Simulation summary

When polar orthorhombic (Pca21) HfO2 with Al on 6.25% of the cation sites, Ti on 3.12% of the cation sites and compensating vacancies on 1.56% of the O sites (stress-free, one quasi-random Hf29Al2TiO63 cell) is calculated with HSE06 (remark: not checked against measurements), the average ion-clamped dielectric constant ε_∞ is 4.37.

When Al on Sn's site next to Nb on Sn's site in rutile SnO2 [P42/mnm] (charge 0) is calculated with r²SCAN, the mean QTAIM charge q(O) of 2 atoms 1.3 Å from the centre of the defect is -1.28 e, the mean QTAIM charge q(O) of 2 atoms 2.4 Å from the centre of the defect is -1.36 e, the mean QTAIM charge q(O) of 2 atoms 2.6 Å from the centre of the defect is -1.26 e, the mean QTAIM charge q(O) of 2 atoms 3.3 Å from the centre of the defect is -1.38 e, the mean QTAIM charge q(O) of 2 atoms 3.5 Å from the centre of the defect is -1.27 e and the Bader partial charge q on one oxygen atom lying 4.0 Å from the defect center is -1.29 e.

When gaseous FCO (name: fluoroformyl radical) is calculated with binary-encounter-Bethe (BEB) theory on Hartree-Fock orbitals with an ωB97M-V threshold, the maximum total EI cross section is 3.63 Å².

When SiCl2I surface species on a NbSi2(10-12) slab with silicon termination is calculated with optB88-vdW//rev-vdW-DF2 (remark: the same calculation in rev-vdW-DF2 missed its lab check), the E_f (vs. HCl(g), SiH4(g), HI(g), H2(g)) is -3.56 eV.

We ran HSE06 on r2SCAN geometries on a Zn atom (bonded to 4 O; 3.55 Å from the defect) at an O vacancy (charge +2; the missing O was bonded to 1 In and 2 Ga; nearest metals In at 2.3 Å, Ga at 2.5 Å, Zn at 2.9 Å, Ga at 3.1 Å and Ga at 3.5 Å) in low-density amorphous structure of InGaZnO4 at 5.53 grams per cubic centimetre (remark: such values missed their lab check; a learned potential made the glass) and found that its ⁶⁷Zn C_Q is -12.4 MHz.

We ran dielectric-dependent r2SCAN hybrid on r2SCAN geometries on the screw-oriented perfect dislocation in Ge [Fd-3m] (Burgers vector 1/2⟨110⟩, line along ⟨110⟩, core structure: shuffle set, in the middle of a six-membered ring, dipole array with cores 19 Å apart) (remark: the same calculation in r2SCAN missed its lab check; the cell has little or no gap, so it may not be converged; an electronic state is unsure; the lowest core is split in two, so its energy depends on the cell) and found that its E_core − E_core(lowest structure in r2SCAN) is 0.209 eV/Å.

We ran r2SCAN+rVV10 on the perovskite phase of BaSnO3 ((111)-oriented film under +2% biaxial strain, space group R-3m, pseudocubic setting with a ≤ b ≤ c) (remark: not checked against measurements; functionals give different space groups) and found that its unit-cell edge length a is 4.161 Å, its lattice parameter b is 4.161 Å, its cell length c is 4.161 Å, its V_cell/Z is 71.99 Å3, its average bond angle at the anions bridging octahedra is 180.0 deg and its largest cell-angle deviation Δθ_max from 90° is 1.2 deg.

When the band of the antisymmetric Mo-O stretch of O bonded to Mo and Zr (2 modes per cell) at the reacting site after the step O-H* + MoO2Cl2 → O-MoO2Cl* + HCl on hydroxylated monoclinic ZrO2(-111), with 4.5 bridging OH per nm² (1.3 nm² cell) is calculated with r2SCAN+rVV10 (remark: not checked against measurements; the product may have lower forms), the IR intensity per cell with the field normal to the surface is 31 km/mol.

When the reaction Hf(OtBu)4 → Hf(OtBu)3* + OtBu* (Hf(OtBu)4 = tetrakis(tert-butoxo)hafnium) on a-WO3 surface (4.1 OH nm⁻²) representing the native oxide of tungsten (surface cell area 1.46 nm², p = 10 Pa) is calculated with transition-state theory on ωB97M-V//r2SCAN+rVV10 (remark: r2SCAN+rVV10 missed its lab check on sticking probabilities; a higher saddle may lie on the way; one patch of a glass that a learned potential made; the product can fall back, so it assumes a further step that takes 1 s; with estimated vibrations), the lg(r_net / s⁻¹) per site, competing pathways excluded, T = 150 °C is -2.3, the lg(r_net / s⁻¹) per site, competing pathways excluded, T = 250 °C is -4.9, the lg(r_net / s⁻¹) per site, competing pathways excluded, T = 350 °C is -7.1 and the lg(r_net / s⁻¹) per site, competing pathways excluded, T = 450 °C is -8.7.

When an F atom (bonded to Al of the surface) of reacted CF2 (split into CF (on Ru) and F (on Al)) on bare RuAl(110) (coverage 1.00 per nm²) is calculated with RPBE ΔSCF on r2SCAN+rVV10 geometries (remark: not checked against measurements; other products may be lower), the F 1s binding energy shift relative to F bonded to C in gas-phase CF2 (work function of the adsorbate-free surface added) is -6.63 eV.

We ran PBEsol on an ordered substitutional alloy with In occupying 1/2 of the Ga sites in Ga1 N1 [P6_3mc] (wurtzite-type, uncharged GaInN2 cell in space group P3m1 with full (0001) monolayers of In, [0001] tensile loading with all other stresses relaxed to zero) and found that its true tensile stress at 15% strain is 29.2 GPa and its true tensile stress at 17.5% strain is 28.2 GPa.

We ran CCSD(T)//ωB97X-D3(BJ) on the gas-phase dissociation MoCl2(NMe2) → MoCl(NMe2) + Cl (remark: not checked against measurements) and found that its bond dissociation energy D_0 is 4.27 eV.